Relaxed structures from a DFT study of Si on Sb's site at the Al core of the 30° Shockley partial in AlSb (F-43m)

They can include metastable forms and reference structures, such as a clean host or a free molecule. Learned potentials proposed many of the starting structures, and made any amorphous part.

The defect in the dipole's cell (Al288Sb287Si, charge +1), relaxed in r2SCAN:
576
Lattice="23.3494 -21.4254 1.0394 22.1577 21.4254 -0.9375 0 0 17.4789" pbc="T T T"
Sb 13.606 10.255 -0.402
Al 16.147 11.135 -0.269
Al 31.293 11.136 -0.334
Sb 16.174 13.819 -0.255
Sb 18.73 6.683 -0.209
Sb 26.308 6.668 -0.169
Al 21.258 7.564 -0.171
Al 28.817 7.563 -0.221
Sb 21.227 10.238 -0.194
Sb 28.787 10.232 -0.238
Al 23.751 11.123 -0.186
Sb 23.751 13.799 -0.156
Al 18.712 14.699 -0.172
Al 26.269 14.689 -0.185
Sb 23.87 3.103 -0.078
Al 18.803 4.011 -0.132
Al 26.379 3.996 -0.097
Sb 18.769 17.379 -0.1
Sb 26.294 17.364 -0.108
Al 21.311 18.281 -0.061
Sb 14.121 -0.488 0.138
Sb 21.501 -0.453 0.068
Al 24.014 0.432 0.054
Al 16.578 0.457 0.054
Al 14.144 -3.168 0.299
Al 29.279 -3.142 0.269
Sb 31.913 -7.568 0.428
Sb 34.456 -3.933 0.426
Al 11.685 -6.865 0.495
Al 34.452 -6.635 0.529
Sb 11.713 -4.236 0.504
Sb 9.136 -7.634 0.636
Al 6.64 -3.151 0.764
Al 37.012 -3.093 0.876
Sb 6.693 -0.458 0.921
Al 4.244 0.486 1.027
Sb 44.867 -0.46 1.133
Al 42.363 0.45 1.185
Sb 37.16 -0.412 1.303
Sb 4.609 3.14 1.31
Al 7.178 4.01 1.39
Sb 7.238 6.689 1.494
Al 37.573 4.093 1.603
Sb 37.621 6.751 1.648
Al 9.79 7.545 1.704
Sb 12.441 3.073 1.826
Sb 35.07 3.264 1.827
Al 32.571 7.642 1.827
Sb 32.564 10.296 1.836
Al 12.344 11.163 1.767
Sb 14.91 6.683 1.87
Sb 17.427 10.246 1.927
Sb 10.434 -0.668 1.993
Al 14.969 4.006 1.956
Al 30.143 4.01 2.04
Sb 22.526 6.671 2.024
Sb 30.088 6.684 1.955
Al 17.446 7.568 1.96
Al 25.045 7.558 2.017
Sb 25.01 10.23 1.997
Al 19.959 11.13 1.987
Al 27.526 11.117 1.956
Sb 19.974 13.808 2.015
Sb 27.517 13.788 1.984
Al 22.501 14.698 2.038
Sb 20.08 3.114 2.078
Sb 27.646 3.104 2.094
Al 22.601 3.999 2.096
Sb 22.55 17.375 2.118
Al 25.076 18.281 2.102
Sb 25.293 -0.465 2.25
Sb 32.731 -0.468 2.193
Al 27.793 0.433 2.236
Al 22.919 -17.39 2.341
Sb 17.741 -0.447 2.299
Al 12.821 0.448 2.254
Al 20.251 0.447 2.256
Sb 20.395 -18.299 2.373
Sb 22.991 -14.715 2.432
Al 25.521 -13.824 2.447
Sb 22.934 -4.016 2.384
Al 17.885 -3.12 2.408
Al 25.457 -3.136 2.395
Al 17.976 -13.796 2.497
Sb 17.979 -11.128 2.527
Sb 25.547 -11.148 2.482
Al 28.081 -10.266 2.533
Al 20.498 -10.244 2.48
Sb 20.473 -7.572 2.466
Sb 28.073 -7.588 2.508
Al 15.424 -6.7 2.548
Al 22.995 -6.689 2.453
Sb 15.382 -4.027 2.499
Sb 30.563 -4.024 2.502
Al 33.089 -3.105 2.546
Al 30.608 -6.703 2.589
Al 10.397 -3.282 2.615
Al 35.048 0.717 2.614
Sb 33.165 -11.185 2.694
Al 12.934 -10.277 2.673
Sb 12.922 -7.617 2.707
Sb 35.715 -7.566 2.75
Al 7.871 -6.756 2.835
Sb 7.882 -4.092 2.899
Al 38.262 -6.71 2.965
Sb 38.322 -4.027 3.039
Al 8.154 0.456 2.995
Al 40.881 -3.15 3.143
Sb 3.074 -0.462 3.217
Al 0.583 0.459 3.264
Sb 41.14 -0.475 3.36
Al 38.649 0.41 3.428
Sb 8.499 3.08 3.56
Sb 38.805 3.106 3.724
Al 11.078 3.909 3.944
Sb 11.074 6.612 3.919
Al 36.367 7.624 3.852
Al 33.862 4.189 4.02
Sb 33.831 6.825 4.002
Al 13.609 7.549 4.034
Sb 13.611 10.242 3.977
Al 31.301 11.151 4.04
Al 28.826 7.571 4.144
Sb 28.794 10.242 4.131
Al 16.151 11.127 4.103
Sb 16.175 13.81 4.121
Sb 16.257 3.115 4.183
Sb 31.428 3.107 4.203
Al 18.792 4.003 4.242
Sb 18.723 6.677 4.163
Sb 26.316 6.672 4.202
Al 21.252 7.563 4.2
Sb 21.226 10.239 4.177
Al 23.751 11.128 4.184
Sb 23.761 13.806 4.214
Al 18.713 14.692 4.204
Al 26.282 14.699 4.185
Sb 23.878 3.107 4.293
Al 26.386 3.999 4.273
Sb 18.773 17.37 4.289
Sb 26.331 17.379 4.261
Al 21.308 18.277 4.32
Sb 21.545 -0.453 4.436
Al 24.049 0.437 4.431
Al 31.527 0.414 4.402
Al 16.414 0.452 4.45
Sb 24.165 -18.29 4.518
Al 26.703 -17.386 4.541
Sb 29.032 -0.467 4.453
Al 19.15 -17.39 4.575
Sb 26.782 -14.71 4.635
Al 21.737 -13.817 4.625
Sb 24.263 -7.579 4.647
Sb 19.158 -4.015 4.59
Sb 26.736 -4.026 4.605
Al 21.671 -3.124 4.563
Sb 13.883 -0.467 4.563
Sb 19.218 -14.713 4.661
Al 29.322 -13.826 4.708
Sb 21.754 -11.141 4.662
Sb 29.36 -11.144 4.732
Al 24.28 -10.254 4.663
Al 16.724 -10.246 4.724
Sb 16.701 -7.579 4.716
Al 19.215 -6.686 4.654
Al 26.794 -6.702 4.68
Al 14.101 -3.136 4.672
Al 29.262 -3.134 4.654
Sb 14.217 -11.149 4.821
Sb 31.917 -7.564 4.8
Sb 34.479 -3.915 4.802
Al 31.902 -10.259 4.855
Al 11.624 -6.688 4.874
Al 34.452 -6.626 4.9
Sb 11.59 -3.993 4.888
Sb 9.127 -7.609 5.01
Al 6.702 -3.158 5.131
Al 37.066 -3.12 5.227
Sb 6.964 -0.474 5.236
Al 35.121 0.718 5.243
Al 4.432 0.454 5.365
Sb 44.835 -0.466 5.53
Sb 37.444 -0.482 5.639
Al 42.35 0.455 5.581
Sb 4.635 3.126 5.671
Al 7.194 4.001 5.74
Al 37.615 4.101 5.925
Sb 7.248 6.683 5.852
Sb 37.637 6.757 6.01
Sb 35.132 3.239 6.135
Al 9.795 7.545 6.067
Al 12.343 11.168 6.136
Sb 12.4 3.048 6.22
Sb 14.897 6.665 6.249
Al 32.572 7.643 6.205
Sb 32.565 10.297 6.215
Al 14.946 3.982 6.337
Sb 30.09 6.683 6.323
Al 17.437 7.558 6.332
Sb 17.423 10.237 6.301
Al 27.524 11.114 6.325
Sb 20.083 3.115 6.444
Al 30.151 4.007 6.367
Sb 22.527 6.673 6.392
Al 25.045 7.558 6.383
Sb 25.008 10.23 6.366
Al 19.956 11.124 6.359
Sb 19.975 13.803 6.389
Sb 27.511 13.783 6.359
Al 22.503 14.697 6.407
Sb 32.993 -0.395 6.542
Sb 27.653 3.104 6.465
Al 22.602 4.001 6.463
Sb 22.557 17.375 6.49
Al 25.082 18.286 6.464
Sb 17.765 -0.453 6.601
Sb 25.301 -0.462 6.645
Al 20.266 0.448 6.592
Al 27.806 0.433 6.632
Sb 20.394 -18.293 6.741
Al 22.918 -17.384 6.714
Sb 22.992 -14.709 6.802
Al 25.52 -13.812 6.818
Sb 20.476 -7.568 6.843
Al 22.998 -6.686 6.828
Sb 15.383 -4.033 6.839
Sb 22.94 -4.013 6.764
Al 17.885 -3.124 6.761
Al 25.464 -3.133 6.777
Al 12.667 0.43 6.806
Al 17.989 -13.79 6.86
Sb 17.985 -11.123 6.901
Sb 25.552 -11.136 6.851
Al 28.087 -10.252 6.906
Al 20.503 -10.24 6.853
Sb 28.088 -7.572 6.878
Al 15.429 -6.705 6.902
Sb 30.599 -3.995 6.865
Al 33.131 -3.06 6.928
Al 12.935 -10.281 7.003
Sb 12.925 -7.623 7.001
Al 30.627 -6.682 6.964
Sb 33.167 -11.184 7.064
Sb 35.71 -7.561 7.121
Al 7.864 -6.765 7.221
Al 10.371 -3.277 7.191
Al 38.262 -6.723 7.343
Sb 7.86 -4.105 7.308
Sb 38.319 -4.04 7.422
Al 40.875 -3.152 7.526
Sb 3.111 -0.453 7.524
Al 0.611 0.459 7.605
Al 7.998 0.485 7.551
Sb 10.368 -0.661 7.807
Sb 41.125 -0.474 7.767
Al 38.66 0.487 7.809
Sb 8.461 3.113 7.95
Sb 38.817 3.154 8.087
Al 36.371 7.639 8.207
Al 11.055 3.927 8.326
Al 33.857 4.1 8.316
Sb 11.064 6.625 8.293
Sb 33.859 6.758 8.354
Al 13.602 7.56 8.406
Sb 13.604 10.256 8.352
Al 31.293 11.137 8.414
Sb 18.728 6.685 8.532
Al 28.819 7.562 8.509
Sb 21.226 10.239 8.548
Sb 28.787 10.231 8.5
Al 16.149 11.128 8.476
Sb 16.175 13.81 8.5
Sb 16.277 3.114 8.55
Sb 31.41 3.126 8.566
Al 18.801 4.013 8.608
Al 26.382 3.998 8.636
Sb 26.309 6.669 8.571
Al 21.256 7.565 8.569
Al 23.749 11.125 8.554
Sb 23.75 13.8 8.587
Al 18.712 14.694 8.576
Al 26.268 14.69 8.556
Sb 26.294 17.365 8.635
Al 31.665 0.463 8.713
Sb 23.872 3.105 8.661
Sb 18.771 17.375 8.67
Al 21.314 18.279 8.694
Sb 21.504 -0.451 8.813
Sb 29.152 -0.46 8.804
Al 24.019 0.434 8.805
Al 16.574 0.458 8.793
Sb 24.172 -18.29 8.884
Al 19.175 -17.378 8.949
Al 26.712 -17.388 8.901
Al 21.656 -3.122 8.932
Sb 14.118 -0.488 8.877
Sb 19.225 -14.704 9.031
Sb 26.785 -14.712 8.996
Al 21.746 -13.81 8.997
Sb 21.763 -11.135 9.032
Al 24.288 -10.247 9.035
Sb 24.276 -7.571 9.017
Al 19.202 -6.682 9.024
Sb 19.14 -4.009 8.96
Sb 26.771 -4.011 8.977
Al 14.143 -3.168 9.038
Al 29.314 -3.135 9.038
Al 29.328 -13.835 9.072
Sb 29.362 -11.15 9.1
Al 16.715 -10.243 9.092
Sb 16.685 -7.573 9.089
Al 26.808 -6.689 9.051
Sb 14.195 -11.122 9.189
Al 31.901 -10.258 9.225
Sb 31.915 -7.563 9.177
Al 11.684 -6.865 9.236
Sb 11.711 -4.236 9.244
Sb 34.442 -3.924 9.208
Al 34.454 -6.633 9.284
Sb 9.136 -7.633 9.381
Al 6.639 -3.15 9.506
Al 37.02 -3.178 9.604
Sb 6.692 -0.457 9.666
Al 4.242 0.486 9.776
Sb 37.341 -0.486 9.932
Sb 44.88 -0.463 9.9
Al 42.382 0.451 9.962
Sb 4.607 3.142 10.052
Al 7.177 4.012 10.131
Sb 7.238 6.691 10.235
Al 37.644 4.114 10.302
Sb 37.633 6.765 10.372
Al 9.79 7.55 10.445
Al 35.088 0.709 10.459
Sb 35.116 3.314 10.534
Al 12.336 11.188 10.514
Sb 12.44 3.074 10.566
Sb 14.909 6.684 10.612
Al 32.587 7.614 10.555
Sb 32.572 10.274 10.577
Sb 10.434 -0.668 10.732
Al 14.968 4.007 10.696
Al 30.138 4.02 10.742
Sb 30.092 6.69 10.689
Al 17.445 7.57 10.703
Sb 17.425 10.247 10.675
Sb 25.009 10.231 10.736
Al 19.958 11.129 10.73
Al 27.525 11.117 10.693
Sb 27.518 13.787 10.723
Sb 20.077 3.114 10.816
Sb 27.65 3.102 10.826
Al 22.598 4 10.832
Sb 22.524 6.673 10.762
Al 25.042 7.56 10.753
Sb 19.972 13.806 10.763
Al 22.499 14.696 10.782
Al 25.077 18.281 10.847
Sb 22.553 17.373 10.869
Sb 25.33 -0.46 10.986
Sb 32.857 -0.519 11.01
Sb 17.736 -0.449 11.037
Al 12.82 0.448 10.994
Al 20.244 0.447 10.993
Al 27.846 0.432 10.965
Sb 20.403 -18.295 11.117
Al 22.927 -17.386 11.086
Sb 22.941 -4.011 11.123
Al 17.882 -3.121 11.146
Al 25.467 -3.132 11.135
Sb 22.996 -14.711 11.173
Al 17.992 -13.79 11.229
Al 25.526 -13.819 11.188
Sb 25.554 -11.141 11.222
Al 20.503 -10.24 11.219
Sb 20.477 -7.568 11.205
Sb 28.088 -7.574 11.248
Al 23 -6.684 11.192
Sb 15.38 -4.029 11.238
Sb 17.984 -11.123 11.264
Al 28.088 -10.254 11.275
Al 15.423 -6.703 11.286
Al 30.625 -6.683 11.347
Sb 30.641 -3.999 11.254
Sb 33.165 -11.18 11.437
Al 12.936 -10.282 11.408
Sb 12.922 -7.622 11.446
Al 10.397 -3.282 11.355
Sb 35.689 -7.541 11.522
Al 33.244 -3.207 11.497
Al 7.87 -6.755 11.577
Sb 7.883 -4.092 11.639
Al 38.241 -6.709 11.707
Al 8.157 0.458 11.736
Sb 38.276 -4.026 11.82
Al 40.838 -3.156 11.896
Sb 3.073 -0.462 11.969
Al 0.581 0.459 12.027
Sb 41.066 -0.469 12.111
Al 38.586 0.486 12.173
Sb 8.501 3.082 12.299
Sb 38.803 3.151 12.472
Al 36.379 7.614 12.587
Al 11.079 3.912 12.684
Al 33.816 4.13 12.746
Sb 11.074 6.615 12.659
Sb 33.85 6.777 12.735
Sb 13.607 10.25 12.716
Al 13.608 7.556 12.773
Al 16.144 11.141 12.846
Al 31.305 11.143 12.775
Sb 16.257 3.114 12.922
Sb 31.379 3.134 12.942
Sb 18.723 6.676 12.903
Sb 26.315 6.673 12.936
Al 21.252 7.562 12.94
Al 28.823 7.574 12.878
Sb 21.227 10.237 12.917
Sb 28.794 10.243 12.868
Al 23.751 11.126 12.924
Sb 16.159 13.825 12.87
Al 18.698 14.697 12.945
Al 26.283 14.697 12.924
Sb 23.875 3.107 13.026
Al 18.792 4.002 12.981
Al 26.382 4.001 13.002
Sb 23.762 13.803 12.955
Sb 18.756 17.378 13.033
Sb 26.337 17.376 13.001
Al 31.574 0.477 13.149
Al 21.295 18.278 13.061
Sb 21.544 -0.454 13.166
Sb 29.089 -0.476 13.185
Al 24.048 0.437 13.151
Al 16.411 0.451 13.189
Sb 24.165 -18.29 13.266
Al 19.169 -17.383 13.32
Al 26.704 -17.383 13.285
Sb 19.155 -4.017 13.327
Sb 26.75 -4.02 13.341
Al 21.668 -3.125 13.298
Sb 13.881 -0.469 13.303
Sb 19.217 -14.707 13.403
Sb 26.783 -14.707 13.376
Al 21.74 -13.814 13.366
Al 29.324 -13.819 13.448
Sb 21.755 -11.138 13.402
Al 24.282 -10.251 13.402
Sb 24.266 -7.576 13.386
Al 19.213 -6.689 13.391
Al 26.798 -6.697 13.418
Al 29.29 -3.155 13.391
Al 14.1 -3.138 13.412
Sb 29.367 -11.136 13.472
Al 16.723 -10.252 13.462
Sb 16.699 -7.584 13.455
Sb 31.948 -7.543 13.542
Sb 14.214 -11.159 13.559
Al 31.907 -10.235 13.594
Al 11.625 -6.692 13.613
Al 34.445 -6.441 13.642
Sb 11.591 -3.996 13.627
Si 34.458 -3.952 13.573
Sb 9.129 -7.616 13.747
Al 6.705 -3.156 13.871
Al 36.814 -3.221 13.954
Sb 6.971 -0.474 13.976
Al 4.441 0.455 14.106
Sb 37.293 -0.516 14.314
Sb 44.788 -0.462 14.274
Al 42.288 0.453 14.34
Sb 4.638 3.126 14.411
Al 7.196 4.004 14.48
Sb 7.249 6.686 14.59
Al 37.63 4.113 14.698
Sb 37.628 6.765 14.762
Al 9.796 7.551 14.805
Al 35.066 0.718 14.872
Sb 35.1 3.323 14.929
Al 32.578 7.622 14.942
Sb 32.568 10.28 14.945
Al 12.339 11.192 14.868
Sb 12.402 3.048 14.959
Sb 14.898 6.665 14.985
Sb 17.422 10.24 15.038
Al 14.947 3.982 15.075
Al 30.119 4.028 15.129
Sb 22.527 6.671 15.13
Sb 30.083 6.695 15.06
Al 17.437 7.56 15.071
Al 25.045 7.557 15.122
Sb 25.009 10.228 15.105
Al 19.956 11.125 15.097
Al 27.525 11.112 15.064
Sb 19.974 13.804 15.122
Sb 27.513 13.781 15.098
Al 22.501 14.696 15.144
Sb 20.084 3.114 15.182
Sb 27.633 3.103 15.197
Al 22.603 3.999 15.2
Sb 22.559 17.374 15.222
Al 25.084 18.286 15.199
Sb 17.765 -0.455 15.338
Al 20.266 0.446 15.325
Al 27.788 0.431 15.338
Sb 25.287 -0.466 15.361
Sb 32.823 -0.508 15.364
Sb 20.382 -18.297 15.494
Al 22.911 -17.387 15.458
Sb 22.986 -14.712 15.544
Sb 22.933 -4.016 15.498
Al 33.209 -3.214 15.532
Al 17.884 -3.126 15.5
Al 25.457 -3.137 15.505
Al 12.67 0.43 15.546
Al 17.987 -13.791 15.606
Al 25.515 -13.815 15.558
Sb 17.98 -11.125 15.642
Sb 25.547 -11.14 15.591
Al 28.083 -10.257 15.644
Al 20.5 -10.242 15.593
Sb 20.472 -7.571 15.581
Sb 28.081 -7.579 15.617
Al 15.428 -6.708 15.641
Al 22.994 -6.689 15.565
Sb 15.382 -4.036 15.578
Sb 30.611 -4.007 15.606
Al 12.935 -10.288 15.743
Sb 12.925 -7.628 15.739
Al 30.618 -6.689 15.689
Sb 33.168 -11.179 15.799
Sb 35.693 -7.538 15.832
Al 10.373 -3.278 15.93
Al 7.866 -6.766 15.956
Sb 7.863 -4.106 16.046
Al 38.232 -6.687 16.087
Sb 38.255 -3.996 16.139
Al 40.822 -3.145 16.253
Sb 3.108 -0.454 16.254
Al 0.606 0.459 16.33
Al 8.003 0.486 16.289
Sb 10.371 -0.661 16.547
Sb 40.997 -0.459 16.505
Al 38.488 0.476 16.615
Sb 8.464 3.114 16.689
Sb 38.78 3.143 16.863
Sb 11.066 6.626 17.03
Al 36.361 7.636 16.97
Al 11.057 3.928 17.064
Sb 33.842 6.771 17.112
Al 13.604 7.56 17.14
Al 33.817 4.116 17.16
Sb 16.279 3.113 17.289
Sb 31.37 3.13 17.307
Sb 29.043 -0.472 17.537
Al 31.518 0.466 17.49
Sb 24.172 -18.292 17.622
Al 26.711 -17.389 17.638
Al 19.146 -17.389 17.697
Sb 26.784 -14.714 17.735
Al 21.734 -13.818 17.738
Sb 19.138 -4.011 17.699
Sb 26.746 -4.024 17.708
Al 21.654 -3.124 17.669
Sb 19.211 -14.713 17.777
Al 29.328 -13.838 17.81
Sb 29.36 -11.154 17.838
Sb 21.754 -11.143 17.772
Al 24.28 -10.255 17.774
Al 16.712 -10.245 17.835
Sb 16.683 -7.575 17.829
Sb 24.265 -7.58 17.756
Al 19.2 -6.684 17.764
Al 26.795 -6.7 17.786
Sb 14.191 -11.124 17.933
Al 31.9 -10.261 17.961
